Computed values

At the HSE06 on r2SCAN geometries level, Ir_i in amorphous Si$_2$N$_2$O (q = +3, midgap Fermi level, mean over the most stable site in each supercell) (remark: not checked against measurements; a learned potential made the glass; the guest binds to a flaw of the glass in some cells) shows a solution energy (against a free Ir atom) of 1.56 eV.